Compound  Space group  Case  Method  Remark  Result
nitrogen-on-oxygen substitutional defect in InGaZnO4 (amorphous, low density, 4.75 g/cm³)  -  at the oxygen site bound to gallium at 1.86 and 1.89 Å and to indium at 2.23 Å before defect formation  r2SCAN  a learned potential made the glass; not checked against measurements, and a related check on crystals missed; one site in one model; includes a lasting rearrangement of the glass  (+/−) thermodynamic transition level above the valence band edge 0.78 eV
4H-SiC  P63mc  interstitial Fe, net spin 3 μB at charge +1 and 2 μB at charge 0, in a metastable form at charge +1  HISS  this method missed its lab check  (+/0) thermodynamic transition level above the valence band edge 2.11 eV; (+/0) thermodynamic transition level below the conduction band edge 1.57 eV
α-quartz O2Si  No. 154  S_O  r²SCAN with HSE06 band edges  the host's gap may be too narrow; the carriers probably lie mostly on the host's atoms  (+/0) thermodynamic transition level above the valence band edge 1.68 eV; (+/0) thermodynamic transition level below the conduction band edge 6.12 eV
hexagonal GaN  -  Ge_N, total spin moment of 0 μB in the +5 charge state and 1 μB in the +4 charge state, with a metastable structure in the +4 charge state  DD-r²SCAN  it has rearranged away from the named sites; the same atoms are lower as another defect; one charge is never the lowest (negative U); an unsure charge correction  (5+/4+) thermodynamic transition level above the valence band edge 1.07 eV; (5+/4+) thermodynamic transition level below the conduction band edge 2.62 eV
2H-AlN  -  Au_Al  G₀W₀@r²SCAN + r²SCAN relaxation energies  spin-orbit coupling matters here, and is left out; less sure for a partly filled d or f shell; the host's gap may be too narrow; not converged with the cell's size; not checked against measurements  (−/2−) thermodynamic transition level above the valence band edge 3.14 eV
monoclinic HfO2  No. 14  Rh_i, overall spin moment 0 μB when the defect charge is +3, 1 μB when it is +2  HSE06  -  (3+/2+) thermodynamic transition level above the valence band edge 1.35 eV; (3+/2+) thermodynamic transition level below the conduction band edge 4.37 eV
Zr on Mo's site beside an adatom of H in free-standing monolayer 2H-MoS2  -  -  dielectric-dependent range-separated hybrid r²SCAN  the same atoms are lower as another defect; such values missed their lab check  (+/0) thermodynamic transition level above the valence band edge 0.24 eV; (+/0) thermodynamic transition level below the conduction band edge 2.52 eV; (+1/0) charge transition level relative to the vacuum level -6.42 eV; (0/−) thermodynamic transition level above the valence band edge 1.16 eV; (0/−) thermodynamic transition level below the conduction band edge 1.59 eV; (0/-1) charge transition level relative to the vacuum level -5.49 eV
zirconium vacancy in free-standing single-layer 1T-ZrS2  -  -  rev-vdW-DF2  such values missed their lab check  (2+/0) thermodynamic transition level above the valence band edge -0.08 eV; (2+/0) thermodynamic transition level below the conduction band edge 1.21 eV; (+2/0) charge transition level relative to the vacuum level -6.67 eV; (0/2−) thermodynamic transition level above the valence band edge 1.02 eV; (0/2−) thermodynamic transition level below the conduction band edge 0.11 eV; (0/-2) charge transition level relative to the vacuum level -5.57 eV
sphalerite SeZn  -  Ti_i  DD-RSH-CAM  a lower state may be missing; less sure for a partly filled d or f shell; this method missed its lab check  (2+/+) thermodynamic transition level above the valence band edge 2.10 eV; (2+/+) thermodynamic transition level below the conduction band edge 0.98 eV
Al7N8Sc  No. 8  Ru_Al, ordered-alloy cell, site 2a, N coordination number 4, mean interatomic distance to these N atoms 1.91 Å  G₀W₀@r²SCAN + r²SCAN relaxation energies  less sure for a partly filled d or f shell; the host's gap may be too narrow; not converged with the cell's size; not checked against measurements  (2+/+) thermodynamic transition level above the valence band edge 1.50 eV; (+/0) thermodynamic transition level above the valence band edge 2.93 eV
Hf substitutional at the Mo site of freestanding single-layer 2H-MoSe2  -  -  r²SCAN+rVV10 + SOC  such values missed their lab check  (−/2−) thermodynamic transition level above the valence band edge 1.33 eV; (−/2−) thermodynamic transition level below the conduction band edge 0.14 eV; (-1/-2) charge transition level relative to the vacuum level -4.15 eV
Sb substitutional at the W site of freestanding single-layer 2H-WS2  -  -  rev-vdW-DF2  such values missed their lab check  (−/2−) thermodynamic transition level above the valence band edge 2.37 eV; (−/2−) thermodynamic transition level below the conduction band edge -0.50 eV; (-1/-2) charge transition level relative to the vacuum level -3.56 eV
romarchite (OSn)  -  Y_Sn  DD-RSH-CAM + a hydrogenic model with r²SCAN's band mass  an unsure finite-size correction; the host's gap may be too wide; this method missed its lab check  (+/0) thermodynamic transition level above the valence band edge 0.49 eV; (+/0) thermodynamic transition level below the conduction band edge 0.01 eV
m-O2Zr  -  Ge_Zr, overall spin moment 1 μB when the defect charge is -1, 0 μB when it is -2  HISS  one charge is never the lowest (negative U); this method missed its lab check  (−/2−) thermodynamic transition level above the valence band edge 4.17 eV; (−/2−) thermodynamic transition level below the conduction band edge 1.97 eV
alpha-GeSe  Pnma  Ta on Ge's site  DD-RSH-CAM  spin-orbit coupling matters here, and is left out; less sure for a partly filled d or f shell  (0/−) thermodynamic transition level above the valence band edge 1.04 eV; (0/−) thermodynamic transition level below the conduction band edge 0.26 eV
YAG (Al5O12Y3)  No. 230  W_i  HSE06  a lower state may be missing; spin-orbit coupling matters here, and is left out; less sure for a partly filled d or f shell; the host's gap may be too narrow; this method missed its lab check  (5+/4+) thermodynamic transition level above the valence band edge 2.00 eV; (5+/4+) thermodynamic transition level below the conduction band edge 4.29 eV; (4+/3+) thermodynamic transition level above the valence band edge 3.28 eV; (4+/3+) thermodynamic transition level below the conduction band edge 3.01 eV; (3+/2+) thermodynamic transition level above the valence band edge 4.35 eV; (3+/2+) thermodynamic transition level below the conduction band edge 1.94 eV
tetragonal rutile O2Sn  -  Mo_i  DD-RSH-CAM  a lower state may be missing; less sure for a partly filled d or f shell; a charge may not be stable; the host's gap may be too wide; the guest may have taken a host atom's site; this method missed its lab check  (5+/4+) thermodynamic transition level above the valence band edge 2.01 eV; (5+/4+) thermodynamic transition level below the conduction band edge 2.13 eV; (4+/3+) thermodynamic transition level above the valence band edge 2.01 eV; (4+/3+) thermodynamic transition level below the conduction band edge 2.13 eV
MgZnO2  Pmc21  As on Zn's site, an ordered alloy  G₀W₀@r²SCAN + r²SCAN relaxation energies  an unsure finite-size correction; the host's gap may be too narrow; not converged with the cell's size; not checked against measurements  (3+/+) thermodynamic transition level above the valence band edge 2.09 eV
bixbyite In2O3  Ia-3  Be on In's site, on the In site with 6 O neighbours at a mean 2.19 Å, net spin 2 μB at charge +1 and 1 μB at charge 0  DD-r²SCAN  the same atoms are lower as another defect  (+/0) thermodynamic transition level above the valence band edge 1.44 eV; (+/0) thermodynamic transition level below the conduction band edge 2.08 eV
substitutional Ti on the Mo site next to Te vacancy in freestanding 2H-MoTe2 monolayer  -  -  HSE06  such values missed their lab check  (0/−) thermodynamic transition level above the valence band edge 0.69 eV; (0/−) thermodynamic transition level below the conduction band edge 0.88 eV; (0/-1) charge transition level relative to the vacuum level -4.53 eV; (−/2−) thermodynamic transition level above the valence band edge 1.33 eV; (−/2−) thermodynamic transition level below the conduction band edge 0.24 eV; (-1/-2) charge transition level relative to the vacuum level -3.89 eV
Mo on Hf's site in free-standing monolayer 1T-HfSe2  -  -  r²SCAN+rVV10 + SOC  a shallow level, mostly set by the cell's size; depends on the cell's size; such values missed their lab check  (0/−) thermodynamic transition level above the valence band edge 0.17 eV; (0/−) thermodynamic transition level below the conduction band edge 0.62 eV; (0/-1) charge transition level relative to the vacuum level -5.55 eV
hafnon (HfO4Si)  -  Zn_Hf  DD-RSH-CAM  -  (0/2−) thermodynamic transition level above the valence band edge 2.31 eV; (0/2−) thermodynamic transition level below the conduction band edge 6.55 eV
2H-Se2W  -  Sn_Se  G₀W₀@r²SCAN + r²SCAN+rVV10 relaxation energies  not converged with the cell's size; not checked against measurements  (−/2−) thermodynamic transition level above the valence band edge 1.12 eV
zinc-blende GaP  -  Mo_i  HSE06  a lower state may be missing; less sure for a partly filled d or f shell; this method missed its lab check  (2+/+) thermodynamic transition level above the valence band edge 0.45 eV; (2+/+) thermodynamic transition level below the conduction band edge 1.81 eV; (+/0) thermodynamic transition level above the valence band edge 1.01 eV; (+/0) thermodynamic transition level below the conduction band edge 1.25 eV